DFT results

monoclinic HfO2 (P21/c), Sr on Hf's site next to interstitial Li, charge 0, spin 1/2, about C1 symmetry, nucleus: Hf with 7 O at 2.02 to 2.70 Å and 1 Li at 2.57 Å, 2.7 Å from the atom with the most spin by HSE06 (remark: this charge is never the stable one; the isotropic part lacks core polarization) -> smallest-magnitude principal value of the ¹⁷⁷Hf hyperfine tensor -15.2 MHz, ¹⁷⁷Hf principal hyperfine coupling constant (middle by magnitude) -15.8 MHz, ¹⁷⁷Hf principal hyperfine coupling constant (largest in magnitude) -16.7 MHz